Computed values

compound & symmetry & system & method & result \\
\hline
tetragonal Ag$_3$SeS$_2$ & P4/mmm, #123 & - & DFT-LDA & density of states within about 0.2 eV of the Fermi level 0.614 states/eV per atom \\
Ga2AlP2As & P3m1 & -3.6% biaxial strain in the (0001) plane, other dimensions held & HSE06@PBE & calculated band gap 1.6 eV \\